First-principles data

## monoclinic SnPSe3 (P21/c, no. 14), Ga atom occupying a Sn lattice site, on 1 of 8 sublattice sites
r2SCAN+rVV10 results
calculated widest gap near the Fermi level: 1.142 eV
calculated gap between filled and empty levels: 0.000 eV
measured: undoped SnPSe3 (P21/c): band gap = 1.73 eV (single crystal)